Computed values

HSE06 at r²SCAN's lattice predicts that a defect pair of a copper interstitial defect and silicon on the hafnium site (Cu_{i}–Si_{Hf}) in monoclinic hafnium oxide (space group P2_1/c) (q = +2, point group C1) has a minimum Si-O bond distance at the defect site of 1.654 Å.